DFT results

r2SCAN+U gives monoclinic La2AlCrO6 (C2/m, no. 12) (at 600 K) a frequency below which heat is carried in 100 nm grains (50%) of 111 cm-1 and a frequency below which heat is carried in 100 nm grains (90%) of 427 cm-1.
r2SCAN meta-GGA predicts that rhombohedral MgPdF6 (R-3, no. 148) (at 300 K) has a frequency below which heat is carried in 100 nm grains (50%) of 77 cm-1 and a frequency below which heat is carried in 100 nm grains (90%) of 220 cm-1.
r2SCAN meta-GGA predicts that cubic Yb2Ru2O7 (Fd-3m, no. 227) (at 600 K) has a frequency below which heat is carried in 100 nm grains (50%) of 53 cm-1 and a frequency below which heat is carried in 100 nm grains (90%) of 303 cm-1.
r2SCAN meta-GGA gives NaSr2AlP3 (C2/m) (at 300 K) a frequency below which heat is carried in 100 nm grains (50%) of 47 cm-1 and a frequency below which heat is carried in 100 nm grains (90%) of 219 cm-1.
r2SCAN meta-GGA gives tetragonal CuHg2AlS4 (I-4, no. 82) (at 300 K) a frequency below which heat is carried in 100 nm grains (50%) of 31 cm-1 and a frequency below which heat is carried in 100 nm grains (90%) of 159 cm-1.
r2SCAN meta-GGA predicts that trigonal CaMg2As2 (P-3m1, no. 164) (at 600 K) has a frequency below which heat is carried in 100 nm grains (50%) of 91 cm-1 and a frequency below which heat is carried in 100 nm grains (90%) of 149 cm-1.
r2SCAN+U gives spinel CoFe2O4 (Fd-3m, no. 227) (at 300 K) a frequency below which heat is carried in 100 nm grains (50%) of 99 cm-1 and a frequency below which heat is carried in 100 nm grains (90%) of 249 cm-1.
r2SCAN+U gives rhombohedral Ag2Mn(BO3)2 (R-3, no. 148) (at 300 K) a frequency below which heat is carried in 100 nm grains (50%) of 86 cm-1 and a frequency below which heat is carried in 100 nm grains (90%) of 366 cm-1.
r2SCAN+rVV10 gives orthorhombic Cs5GeAs3 (Pnma, no. 62) (at 300 K) a frequency below which heat is carried in 100 nm grains (50%) of 20 cm-1 and a frequency below which heat is carried in 100 nm grains (90%) of 76 cm-1.
r2SCAN meta-GGA predicts that tetragonal Mg30CdZnO32 (P4/mmm, no. 123) (at 300 K) has a frequency below which heat is carried in 100 nm grains (50%) of 187 cm-1 and a frequency below which heat is carried in 100 nm grains (90%) of 370 cm-1.
r2SCAN+U predicts that monoclinic Fe5O8 (C2/m, no. 12) (at 300 K) has a frequency below which heat is carried in 100 nm grains (50%) of 91 cm-1 and a frequency below which heat is carried in 100 nm grains (90%) of 265 cm-1.
r2SCAN+rVV10 gives SrYAgTe3 (Pnma) (at 300 K) a frequency below which heat is carried in 100 nm grains (50%) of 31 cm-1 and a frequency below which heat is carried in 100 nm grains (90%) of 101 cm-1.
r2SCAN meta-GGA gives orthorhombic SrZn2O3 (Immm, no. 71) (at 300 K) a frequency below which heat is carried in 100 nm grains (50%) of 93 cm-1 and a frequency below which heat is carried in 100 nm grains (90%) of 295 cm-1.
r2SCAN meta-GGA gives monoclinic SbO2F (Cc, no. 9) (at 600 K) a frequency below which heat is carried in 100 nm grains (50%) of 89 cm-1 and a frequency below which heat is carried in 100 nm grains (90%) of 172 cm-1.
r2SCAN meta-GGA predicts that triclinic SrSi7P10 (P1, no. 1) (at 600 K) has a frequency below which heat is carried in 100 nm grains (50%) of 115 cm-1 and a frequency below which heat is carried in 100 nm grains (90%) of 322 cm-1.
r2SCAN meta-GGA gives MgSc2S4 (Fd-3m) (at 600 K) a frequency below which heat is carried in 100 nm grains (50%) of 71 cm-1 and a frequency below which heat is carried in 100 nm grains (90%) of 230 cm-1.
r2SCAN meta-GGA gives cubic CrSbS (P2_13, no. 198) (at 600 K) a frequency below which heat is carried in 100 nm grains (50%) of 67 cm-1 and a frequency below which heat is carried in 100 nm grains (90%) of 108 cm-1.
r2SCAN meta-GGA gives langasite-type Sr3Ga3TaSi2O14 (at 600 K) a frequency below which heat is carried in 100 nm grains (50%) of 55 cm-1 and a frequency below which heat is carried in 100 nm grains (90%) of 315 cm-1.
r2SCAN meta-GGA gives trigonal SrPtSbO6 (P312, no. 149) (at 300 K) a frequency below which heat is carried in 100 nm grains (50%) of 68 cm-1 and a frequency below which heat is carried in 100 nm grains (90%) of 163 cm-1.
r2SCAN+U gives triclinic MgCrV(PO4)2F2 (P-1, no. 2) (at 300 K) a frequency below which heat is carried in 100 nm grains (50%) of 117 cm-1 and a frequency below which heat is carried in 100 nm grains (90%) of 287 cm-1.
r2SCAN meta-GGA predicts that weberite-type La3NbO7 (Pnma, no. 62) (at 300 K) has a frequency below which heat is carried in 100 nm grains (50%) of 71 cm-1 and a frequency below which heat is carried in 100 nm grains (90%) of 318 cm-1.
r2SCAN meta-GGA gives orthorhombic SrCaSn2O6 (Pmn2_1, no. 31) (at 600 K) a frequency below which heat is carried in 100 nm grains (50%) of 71 cm-1 and a frequency below which heat is carried in 100 nm grains (90%) of 458 cm-1.
r2SCAN+rVV10 gives orthorhombic Ag2ScAlSe4 (Pmn2_1, no. 31) (at 300 K) a frequency below which heat is carried in 100 nm grains (50%) of 39 cm-1 and a frequency below which heat is carried in 100 nm grains (90%) of 199 cm-1.
r2SCAN+rVV10 gives monoclinic BaSr2CaSe4 (P2/m, no. 10) (at 600 K) a frequency below which heat is carried in 100 nm grains (50%) of 58 cm-1 and a frequency below which heat is carried in 100 nm grains (90%) of 105 cm-1.
r2SCAN+U gives monoclinic UB4O8 (C2/c, no. 15) (at 600 K) a frequency below which heat is carried in 100 nm grains (50%) of 185 cm-1 and a frequency below which heat is carried in 100 nm grains (90%) of 649 cm-1.
r2SCAN meta-GGA predicts that monoclinic CaTiO3 (P2_1/c, no. 14) (at 600 K) has a frequency below which heat is carried in 100 nm grains (50%) of 80 cm-1 and a frequency below which heat is carried in 100 nm grains (90%) of 357 cm-1.
r2SCAN+rVV10 gives rhombohedral CsLuSe2 (R-3m, no. 166) (at 300 K) a frequency below which heat is carried in 100 nm grains (50%) of 52 cm-1 and a frequency below which heat is carried in 100 nm grains (90%) of 110 cm-1.
r2SCAN meta-GGA predicts that calcite-type CdCO3 (at 300 K) has a frequency below which heat is carried in 100 nm grains (50%) of 73 cm-1 and a frequency below which heat is carried in 100 nm grains (90%) of 174 cm-1.
r2SCAN meta-GGA predicts that monoclinic AgCuPtO4 (C2/m, no. 12) (at 600 K) has a frequency below which heat is carried in 100 nm grains (50%) of 62 cm-1 and a frequency below which heat is carried in 100 nm grains (90%) of 261 cm-1.
r2SCAN+U predicts that monoclinic NbVO4 (C2/m, no. 12) (at 300 K) has a frequency below which heat is carried in 100 nm grains (50%) of 113 cm-1 and a frequency below which heat is carried in 100 nm grains (90%) of 329 cm-1.
r2SCAN meta-GGA gives triclinic Ni2GaSeS2 (P1, no. 1) (at 600 K) a frequency below which heat is carried in 100 nm grains (50%) of 54 cm-1 and a frequency below which heat is carried in 100 nm grains (90%) of 131 cm-1.
r2SCAN+U+rVV10 gives trigonal MnHfBr6 (P-31c, no. 163) (at 300 K) a frequency below which heat is carried in 100 nm grains (50%) of 30 cm-1 and a frequency below which heat is carried in 100 nm grains (90%) of 61 cm-1.